First-principles data

crystal  space group  system  method  ionization potential [eV]
KHgS  C2/m  (001)-oriented surface, slab thickness = 14.2 Å  DFT (PBEsol)  3.05